First-principles data

With WC, we obtain for Cu$_2$HgSiSe$_2$Te$_2$ (Fmm2) a D(E) averaged from about 0.2 eV below to about 0.2 eV above E$_F$ of 0.077 states/eV per atom.

Calculations on Pb3CdTe3S (Pmmm) with r2SCAN meta-GGA yield a calculated electronic band gap of 0.0 eV.

Calculations on Hf$_3$Se$_4$Te$_2$ (C2/m) with optB88-vdW yield a volume per atom of 28 Å³ per atom.

Calculations on Ta$_4$Nb$_3$Ti (P4/mmm) with DFT (PBEsol) yield a second-order elastic constant C$_{33}$ of 248.9 GPa, a second-order elastic constant C$_{44}$ of 45.12 GPa, a ν$_{VRH}$ of 0.383, a longitudinal wave velocity of the polycrystalline aggregate of 4.443 km/s, an isotropic aggregate V$_S$ of 1.938 km/s and a Debye temperature from elastic constants of 251.3 K.

Calculations on RaSrSTe (R3m) (on the lattice of BaSrSTe) with DFT (PBEsol) yield a calculated electronic band gap of 1.5 eV.

With DFT (PBEsol), we obtain for BaCu$_2$AlS$_4$ (I$\bar{4}$2m) (remark: doubtful) a resistivity ρ at 300 K of 132 μΩ cm.

Calculations on Mg$_2$Sn$_2$P$_3$Sb (C2) with r2SCAN meta-GGA yield a volume per atom of 27 Å³ per atom.

With vdW-DF2, we obtain for AuNCO (Cmcm) a volume per atom of 17 Å³ per atom.

With SevenNet-l3i5 (machine-learned potential), we obtain for beta-Sn (I4$_1$/amd) (+1% uniaxial strain along [100]) a strain-induced change in total energy of 0.429 meV/atom and an axial stress under uniaxial loading (tensile positive) of 0.481 GPa.

Calculations on Ru$_4$Zn$_2$GaGe (P4/mmm) with DFT (PBEsol) (remark: without LO-TO splitting) yield an ω$_{max}$(Γ) of 268 cm-1.

Calculations on MgYLu$_2$O (P4/mmm) with vdW-DF-cx yield a D(E) averaged from about 0.2 eV below to about 0.2 eV above E$_F$ of 0.552 states/eV per atom.

Calculations on Hg$_2$SeTe (P3m1) with Stillinger-Weber (force field) yield a lowest optical-branch frequency at the BZ center (negative for an imaginary mode) of 27.94 cm-1.

With DFT (PBEsol), we obtain for RhPt$_2$Ga$_2$ (P$\bar{3}$m1) an incompressibility of 191 GPa.

Calculations on Ni$_2$PtCo (P4/mmm) with DFT (PBEsol) yield a volume per atom of 12 Å³ per atom.

Calculations on alpha-AlF$_3$ with DFT (PBEsol) yield a G$_H$ of 62.56 GPa, an E$_{Hill}$ of 124.3 GPa, a second-order elastic constant C$_{11}$ of 110.7 GPa, a second-order elastic constant C$_{12}$ of -40.89 GPa, a second-order elastic constant C$_{13}$ of 29.06 GPa and a second-order elastic constant C$_{33}$ of 169.3 GPa.

Calculations on PtTi$_2$S$_3$Se$_3$ (P3m1) (on the lattice of PtZr2S3Se3) with DFT-LDA yield a calculated electronic band gap of 0.2 eV.